First-principles data

HfRhBi (space group F-43m); HSE06; calculated smallest direct gap 0.776 eV
LiBeZrAu (space group F-43m); r2SCAN; calculated smallest direct gap 1.144 eV
HfSiC$_2$ (space group P6$_3$mc); MS2; calculated smallest direct gap 1.274 eV
Fr$_2$KLaI$_6$ (space group Fm-3m); HSE06; calculated smallest direct gap 4.424 eV